First-principles data

## Rb6I5Cl in C2/m
r2SCAN+rVV10 results
Rb 4p orbital occupancy per atom: 6.0
DOS-weighted average of E − E_VBM over occupied Rb 4p states: -9.38 eV
I 5p orbital occupancy per atom: 5.7
DOS-weighted average of E − E_VBM over occupied I 5p states: -0.46 eV
Cl 3p orbital occupancy per atom: 5.8
DOS-weighted average of E − E_VBM over occupied Cl 3p states: -1.33 eV

## C14H17N3O5 in P-1
r2SCAN+rVV10 results
C 2p orbital occupancy per atom: 2.7
DOS-weighted average of E − E_VBM over occupied C 2p states: -5.26 eV
H 1s orbital occupancy per atom: 0.6
DOS-weighted average of E − E_VBM over occupied H 1s states: -6.17 eV
O 2p orbital occupancy per atom: 4.7
DOS-weighted average of E − E_VBM over occupied O 2p states: -3.55 eV

## ScZrTi2Sb2 in I4mm
r2SCAN results
Sc 3d orbital occupancy per atom: 2.0
Sc 3d-band center vs. E_F (occupied states): -1.77 eV
Zr 4d orbital occupancy per atom: 3.3
Zr 4d-band center vs. E_F (occupied states): -1.94 eV
Ti 3d orbital occupancy per atom: 3.0
Ti 3d-band center vs. E_F (occupied states): -1.50 eV

## Pu2LaLiN4 in Cmcm
r2SCAN results
La 5d orbital occupancy per atom: 1.4
La 5d-band center vs. E_F (occupied states): -3.10 eV
La 4f orbital occupancy per atom: 0.2
La 4f-band center vs. E_F (occupied states): -2.56 eV
Pu 6d orbital occupancy per atom: 1.6
Pu 6d-band center vs. E_F (occupied states): -3.47 eV